Calculated properties

## GdAu2Pb (space group Fm-3m)
r²SCAN results
computed band-gap energy: 0.00 eV

## In3GaSb4 (space group P4/mmm)
MS-B86bl results
computed band-gap energy: 0.00 eV

## SiGeO4 (space group I-4), +1.8% shear strain between [100] and [001]
HSEsol results
computed band-gap energy: 6.76 eV

## C$_{6}$Cl$_{4}$S$_{4}$ (space group P2$_{1}$/c), +2.4% strain along the [001] axis, no transverse cell relaxation
DD-r2SCANH results
computed band-gap energy: 3.27 eV

## TlScK$_{2}$Cl$_{6}$ (space group R3), ordering with R3 symmetry, 100% of pairs unlike
HSE results
computed band-gap energy: 4.95 eV

## D022 Pd$_{3}$Nb (space group I4/mmm), (001)-plane biaxial strain: +1.2%
r²SCAN results
computed band-gap energy: 0.00 eV

## DyCuPb (space group P63mc)
GGA-PBEsol results
computed band-gap energy: 0.00 eV

## Au$_{3}$AgPd$_{20}$ (space group I4/mmm), ε_[110] = +2.4%, uniaxial
HSEsol results
computed band-gap energy: 0.00 eV